Computed values

formula; space group; system; method; result
MgB9N; R-3m; Fe_B center; the study of a defect (r²SCAN, along one configuration coordinate); "width of the defect's emission band at half its height, at 300 K 0.43 eV; defect's Huang-Rhys factor 5.0"
Hf2CN4; P-3m1; Ti_Hf center; the study of a defect (r²SCAN, along one configuration coordinate); "width of the defect's emission band at half its height, at 300 K 0.56 eV; defect's Huang-Rhys factor 9.7"
alpha-Ge3N4; -; Cr_Ge center; the study of a defect (r²SCAN, along one configuration coordinate); "width of the defect's emission band at half its height, at 300 K 0.58 eV; defect's Huang-Rhys factor 6.4"
ScAl3N4; Cm; Hg on Al's site; the study of a defect (r²SCAN, along one configuration coordinate); "width of the defect's emission band at half its height, at 300 K 0.45 eV; defect's Huang-Rhys factor 6.1"
Ag2MgSiTe4; I-42m; V on Si's site; the study of a defect (r²SCAN+rVV10, along one configuration coordinate); width of the defect's emission band at half its height, at 300 K 0.17 eV
forsterite (Mg2SiO4); Pnma; Li on Mg's site; the study of a defect (r²SCAN, along one configuration coordinate); "width of the defect's emission band at half its height, at 300 K 0.82 eV; defect's Huang-Rhys factor 17.5"
ZnO; -; Ag_Zn center; the study of a defect (r²SCAN, along one configuration coordinate); "width of the defect's emission band at half its height, at 300 K 0.51 eV; defect's Huang-Rhys factor 11.5"
alpha-quartz SiO2; P3221; N_O center; the study of a defect (r²SCAN, along one configuration coordinate); "width of the defect's emission band at half its height, at 300 K 0.85 eV; defect's Huang-Rhys factor 12.2"
ZnCu2SiSe2S2; C2; Cr_Cu center; the study of a defect (r²SCAN, along one configuration coordinate); "width of the defect's emission band at half its height, at 300 K 0.23 eV; defect's Huang-Rhys factor 4.7"
GaIn2Cu3Se6; C2; Pt_Cu center; the study of a defect (r²SCAN, along one configuration coordinate); "width of the defect's emission band at half its height, at 300 K 0.26 eV; defect's Huang-Rhys factor 22.5"
β-Ga2Se3; Cc; Be on Ga's site; the study of a defect (r²SCAN, along one configuration coordinate); "width of the defect's emission band at half its height, at 300 K 0.30 eV; defect's Huang-Rhys factor 6.4"
ordered Mg0.25Cd0.75Te; Amm2; Ge_Te center; the study of a defect (r²SCAN+rVV10, along one configuration coordinate); "width of the defect's emission band at half its height, at 300 K 0.27 eV; defect's Huang-Rhys factor 15.6"
Cu2ZnIn2S5; Cm; Ag on In's site; the study of a defect (r²SCAN, along one configuration coordinate); width of the defect's emission band at half its height, at 300 K 0.17 eV
Cu3PSe2S2; Pmn21; B_P center; the study of a defect (r²SCAN, along one configuration coordinate); width of the defect's emission band at half its height, at 300 K 0.10 eV
ZnH2C4O4; C2/c; Cu_Zn center; the study of a defect (r²SCAN, along one configuration coordinate); "width of the defect's emission band at half its height, at 300 K 0.53 eV; defect's Huang-Rhys factor 7.4"
GeSe2; Fdd2; Bi on Ge's site; the study of a defect (r²SCAN+rVV10, along one configuration coordinate); "width of the defect's emission band at half its height, at 300 K 0.30 eV; defect's Huang-Rhys factor 14.9"